Calculated properties

DFT-r2SCAN run on MgNi2P [Pnma], face: (1 0 1), rich: P finished: (101) surface energy γ for the lowest-energy termination at the phosphorus-rich limit = 1.18 J m-2